crystal; case; functional; remark; transition level above valence band of amorphous Al2O3 (+2/0) [eV]
missing O atom near the interface of amorphous Al2O3 with amorphous SiO2; 0.5 Å into the a-SiO2 from interface 1; r²SCAN; "one site in one model; a lower state of another sort isn't counted; the same calculation in HSE06 missed its lab check"; 1.17